According to r2SCAN, an In atom (bonded to 5 O and 1 H; to 6 O without the defect; 2.28 Å from the defect) at an O vacancy holding one H (charge +1; as H on metal; the missing O was bonded to 1 In, 2 Ga and 1 Zn; nearest metals Ga at 1.8 Å, Zn at 2.1 Å, In at 2.3 Å, Ga at 2.3 Å and Ga at 3.4 Å) in amorphous InGaZnO4 (remark: not checked against measurements; a learned potential made the glass; without the cell's charged background, about 0.2 eV higher per unit of positive charge; with the core hole its sign may differ) has an initial-state In 1s binding-energy shift (relative to its element's mean in the defect-free film) of 0.41 eV and an initial-state In 1s binding-energy shift (relative to the same atom without the defect) of 0.39 eV.
At the r2SCAN level, an In atom (bonded to 4 O and 1 H; to 6 O without the defect; 2.10 Å from the defect) at an O vacancy holding one H (charge +1; as H on metal; the missing O was bonded to 2 In and 1 Ga; nearest metals In at 2.1 Å, In at 2.4 Å, Zn at 2.6 Å, Ga at 2.7 Å and Zn at 3.1 Å) in amorphous indium gallium zinc oxide with an atomic ratio of In:Ga:Zn = 2:1:1 (remark: not checked against measurements; a learned potential made the glass; without the cell's charged background, about 0.2 eV higher per unit of positive charge; with the core hole its sign may differ) shows an initial-state In 1s binding-energy shift (relative to its element's mean in the defect-free film) of 0.32 eV and an initial-state In 1s binding-energy shift (relative to the same atom without the defect) of 0.20 eV.
At the r2SCAN level, an In atom (bonded to 5 O; to 6 O without the defect; 2.71 Å from the defect) at interstitial H (charge -1; as a hydroxyl; nearest metals In at 2.6 Å, In at 2.7 Å, In at 2.8 Å, In at 2.8 Å and In at 3.1 Å) in amorphous In2O3 (remark: not checked against measurements; a learned potential made the glass; it may ionize in a larger cell; metals trap two of the electrons, and in HSE06 such forms are almost never as stable as charge +1; includes a lasting rearrangement of the glass; without the cell's charged background, about 0.2 eV higher per unit of positive charge; with the core hole its sign may differ) shows an initial-state In 1s binding-energy shift (relative to its element's mean in the defect-free film) of 0.37 eV and an initial-state In 1s binding-energy shift (relative to the same atom without the defect) of 0.36 eV.
According to r2SCAN, an In atom (bonded to 6 O; 3.59 Å from the defect) at interstitial H (charge -1; as H on metal; nearest metals Zn at 1.6 Å, Zn at 1.8 Å, In at 2.2 Å, Zn at 2.6 Å and Zn at 3.4 Å) in a-In-Zn-O (cation ratio In:Zn = 1:3) (remark: not checked against measurements; a learned potential made the glass; usually not the lowest form at this charge; includes a lasting rearrangement of the glass; without the cell's charged background, about 0.2 eV higher per unit of positive charge; with the core hole its sign may differ) has an initial-state In 1s binding-energy shift (relative to its element's mean in the defect-free film) of 0.46 eV and an initial-state In 1s binding-energy shift (relative to the same atom without the defect) of 0.12 eV.
At the r2SCAN level, an In atom (with a share of the trapped electrons; neighbours O at 2.06, 2.15 and 2.16 Å; nearest metal In at 2.87 Å; 1.28 Å from the defect) at an O vacancy holding one H (charge -1; as H on metal; the missing O was bonded to 2 In and 2 Zn; nearest metals In at 1.3 Å, In at 1.7 Å, In at 2.8 Å, Zn at 3.8 Å and Ga at 3.8 Å) in amorphous In-Ga-Zn oxide (In:Ga:Zn = 3:1:2) (remark: not checked against measurements; a learned potential made the glass; metals trap two of the electrons, and in HSE06 such forms are almost never as stable as charge +1; without the cell's charged background, about 0.2 eV higher per unit of positive charge; with the core hole its sign may differ) shows an initial-state In 1s binding-energy shift (relative to its element's mean in the defect-free film) of 0.06 eV and an initial-state In 1s binding-energy shift (relative to the same atom without the defect) of 0.36 eV.
According to r2SCAN, an In atom (with a share of the trapped electrons; neighbours O at 2.15, 2.17, 2.18, 2.22 and 2.29 Å; nearest metal In at 2.94 Å; 1.89 Å from the defect) at an O vacancy holding one H (charge -1; as H on metal; the missing O was bonded to 2 In and 2 Zn; nearest metals In at 1.6 Å, In at 1.9 Å, In at 2.5 Å, Zn at 2.5 Å and Zn at 2.8 Å) in amorphous In-Ga-Zn oxide (In:Ga:Zn = 5:1:6) (remark: not checked against measurements; a learned potential made the glass; it may ionize in a larger cell; metals trap two of the electrons, and in HSE06 such forms are almost never as stable as charge +1; includes a lasting rearrangement of the glass; without the cell's charged background, about 0.2 eV higher per unit of positive charge; with the core hole its sign may differ) has an initial-state In 1s binding-energy shift (relative to its element's mean in the defect-free film) of -0.04 eV and an initial-state In 1s binding-energy shift (relative to the same atom without the defect) of 0.45 eV.
At the r2SCAN level, an In atom (bonded to 5 O; to 6 O without the defect; 2.04 Å from the defect) at an O vacancy (charge 0; the missing O was bonded to 1 In and 2 Ga; nearest metals Ga at 1.6 Å, Ga at 1.9 Å, In at 2.0 Å, Ga at 3.2 Å and In at 3.2 Å) in a-In-Ga-O (cation ratio In:Ga = 3:1) (remark: not checked against measurements; a learned potential made the glass; with the core hole its sign may differ) shows an initial-state In 1s binding-energy shift (relative to its element's mean in the defect-free film) of -0.26 eV and an initial-state In 1s binding-energy shift (relative to the same atom without the defect) of 0.26 eV.
According to r2SCAN, an In atom (bonded to 6 O; 2.77 Å from the defect) (the lower in shift of 2 such) at interstitial H (charge -1; as a hydroxyl; nearest metals Zn at 2.4 Å, Zn at 2.6 Å, Ga at 2.7 Å, In at 2.8 Å and In at 2.8 Å) in amorphous indium gallium zinc oxide with an atomic ratio of In:Ga:Zn = 4:2:3 (remark: not checked against measurements; a learned potential made the glass; metals trap two of the electrons, and in HSE06 such forms are almost never as stable as charge +1; without the cell's charged background, about 0.2 eV higher per unit of positive charge; with the core hole its sign may differ) has an initial-state In 1s binding-energy shift (relative to its element's mean in the defect-free film) of 0.10 eV and an initial-state In 1s binding-energy shift (relative to the same atom without the defect) of 0.11 eV.
According to r2SCAN, an In atom (bonded to 5 O; 3.24 Å from the defect) at interstitial H (charge -1; as H on metal; nearest metals In at 1.9 Å, In at 2.1 Å, In at 2.9 Å, In at 3.2 Å and In at 3.7 Å) in amorphous indium gallium zinc oxide with an atomic ratio of In:Ga:Zn = 3:1:1 (remark: not checked against measurements; a learned potential made the glass; usually not the lowest form at this charge; includes a lasting rearrangement of the glass; without the cell's charged background, about 0.2 eV higher per unit of positive charge; with the core hole its sign may differ) has an initial-state In 1s binding-energy shift (relative to its element's mean in the defect-free film) of 0.10 eV and an initial-state In 1s binding-energy shift (relative to the same atom without the defect) of -0.07 eV.
At the r2SCAN level, an In atom (bonded to 6 O; 2.57 Å from the defect) at interstitial H (charge -1; as a hydroxyl; nearest metals Zn at 2.4 Å, In at 2.5 Å, In at 2.5 Å, In at 2.6 Å and In at 2.9 Å) in amorphous indium gallium zinc oxide with an atomic ratio of In:Ga:Zn = 2:3:1 (remark: not checked against measurements; a learned potential made the glass; metals trap two of the electrons, and in HSE06 such forms are almost never as stable as charge +1; includes a lasting rearrangement of the glass; without the cell's charged background, about 0.2 eV higher per unit of positive charge; with the core hole its sign may differ) shows an initial-state In 1s binding-energy shift (relative to its element's mean in the defect-free film) of 0.06 eV and an initial-state In 1s binding-energy shift (relative to the same atom without the defect) of 0.17 eV.
According to r2SCAN, an In atom (bonded to 6 O; 3.91 Å from the defect) at interstitial H (charge +1; as a hydroxyl; nearest metals Ga at 2.4 Å, Zn at 2.5 Å, Ga at 2.5 Å, Ga at 2.8 Å and In at 2.9 Å) in amorphous indium gallium zinc oxide with an atomic ratio of In:Ga:Zn = 2:2:1 (remark: not checked against measurements; a learned potential made the glass; includes a lasting rearrangement of the glass; without the cell's charged background, about 0.2 eV higher per unit of positive charge; with the core hole its sign may differ) has an initial-state In 1s binding-energy shift (relative to its element's mean in the defect-free film) of 0.18 eV and an initial-state In 1s binding-energy shift (relative to the same atom without the defect) of -0.02 eV.
At the r2SCAN level, an In atom (bonded to 6 O; 2.42 Å from the defect) at an O vacancy holding one H (charge -1; as H on metal; the missing O was bonded to 1 In and 2 Ga; nearest metals Zn at 1.7 Å, In at 1.8 Å, In at 2.3 Å, In at 2.4 Å and Ga at 3.5 Å) in amorphous In-Ga-Zn oxide (In:Ga:Zn = 4:1:1) (remark: not checked against measurements; a learned potential made the glass; metals trap two of the electrons, and in HSE06 such forms are almost never as stable as charge +1; without the cell's charged background, about 0.2 eV higher per unit of positive charge; with the core hole its sign may differ) shows an initial-state In 1s binding-energy shift (relative to its element's mean in the defect-free film) of 0.63 eV and an initial-state In 1s binding-energy shift (relative to the same atom without the defect) of 0.04 eV.
At the r2SCAN level, an In atom (bonded to 6 O; 2.61 Å from the defect) at interstitial H (charge +1; as a hydroxyl; nearest metals Zn at 2.5 Å, In at 2.6 Å, In at 2.6 Å, Zn at 2.6 Å and Zn at 2.9 Å) in a-In-Zn-O (cation ratio In:Zn = 1:1) (remark: not checked against measurements; a learned potential made the glass; includes a lasting rearrangement of the glass; without the cell's charged background, about 0.2 eV higher per unit of positive charge; with the core hole its sign may differ) shows an initial-state In 1s binding-energy shift (relative to its element's mean in the defect-free film) of 0.23 eV and an initial-state In 1s binding-energy shift (relative to the same atom without the defect) of 0.10 eV.
At the r2SCAN level, an In atom (bonded to 6 O; 3.74 Å from the defect) at an O vacancy holding one H (charge -1; as H on metal; the missing O was bonded to 2 In, 1 Ga and 1 Zn; nearest metals Ga at 2.1 Å, In at 2.1 Å, Zn at 2.4 Å, In at 2.5 Å and In at 3.6 Å) in amorphous indium gallium zinc oxide with an atomic ratio of In:Ga:Zn = 3:2:1 (remark: not checked against measurements; a learned potential made the glass; metals trap two of the electrons, and in HSE06 such forms are almost never as stable as charge +1; includes a lasting rearrangement of the glass; without the cell's charged background, about 0.2 eV higher per unit of positive charge; with the core hole its sign may differ) shows an initial-state In 1s binding-energy shift (relative to its element's mean in the defect-free film) of -0.50 eV and an initial-state In 1s binding-energy shift (relative to the same atom without the defect) of -0.17 eV.
According to r2SCAN, an In atom (bonded to 6 O; 3.34 Å from the defect) at an O vacancy holding one H (charge +1; as H on metal; the missing O was bonded to 1 In, 1 Ga and 2 Zn; nearest metals Zn at 1.9 Å, Ga at 1.9 Å, In at 2.2 Å, Zn at 2.4 Å and In at 3.4 Å) in amorphous In-Ga-Zn oxide (In:Ga:Zn = 1:1:2) (remark: not checked against measurements; a learned potential made the glass; without the cell's charged background, about 0.2 eV higher per unit of positive charge; with the core hole its sign may differ) has an initial-state In 1s binding-energy shift (relative to its element's mean in the defect-free film) of 0.26 eV and an initial-state In 1s binding-energy shift (relative to the same atom without the defect) of 0.36 eV.
At the r2SCAN level, an In atom (bonded to 5 O; 2.32 Å from the defect) at an O vacancy (charge +2; the missing O was bonded to 3 In; nearest metals In at 2.1 Å, In at 2.3 Å, In at 2.9 Å, Zn at 2.9 Å and Zn at 3.1 Å) in a-In-Zn-O (cation ratio In:Zn = 1:5) (remark: not checked against measurements; a learned potential made the glass; includes a lasting rearrangement of the glass; without the cell's charged background, about 0.2 eV higher per unit of positive charge; with the core hole its sign may differ) shows an initial-state In 1s binding-energy shift (relative to its element's mean in the defect-free film) of -0.39 eV and an initial-state In 1s binding-energy shift (relative to the same atom without the defect) of -0.27 eV.